Computed values

Q: What does HSE06-D3//r2SCAN+rVV10 give for BuSH adsorbed on α-quartz SiO2(0001) with 9.7 geminal silanols per nm² (coverage 0.70 per nm², intact) (remark: the same calculation in r2SCAN+rVV10 missed its lab check)?
A: The adsorption energy, defined as E(adsorbate/surface) − E(surface) − E(free adsorbate) is -0.53 eV.

Task: estimate the ωB97M-V//r2SCAN+rVV10 result for SiMe3F adsorbed on bare Si(100), with buckled dimers (p(2×2)) (coverage 0.85 per nm², intact) (remark: the same calculation in r2SCAN+rVV10 missed its lab check; at best metastable, as a reacted form is lower in r2SCAN+rVV10).
Answer: adsorption energy, defined as E(adsorbate/surface) − E(surface) − E(free adsorbate) -0.85 eV

Task: estimate the RPBE-D3//r2SCAN+rVV10 result for ZrCl4 on clean monoclinic HfO2(001) (coverage 0.95 × 10¹⁴ cm⁻², molecular state) (remark: not checked against measurements; partly dissociated, with a bond stretched by over 18%; the surface is metastable, as it has a lower form; a bond of the surface opens).
Answer: adsorption energy, defined as E(adsorbate/surface) − E(surface) − E(free adsorbate) -3.06 eV

Q: What does r2SCAN+rVV10 give for clean alpha-phase Al2O3(0001) substrate after SiH2 adsorption (coverage 0.73 × 10¹⁴ cm⁻², molecular state) (remark: not checked against measurements; at best metastable, as a reacted form is lower in r2SCAN+rVV10)?
A: The adsorption energy, defined as E(adsorbate/surface) − E(surface) − E(free adsorbate) is -2.51 eV.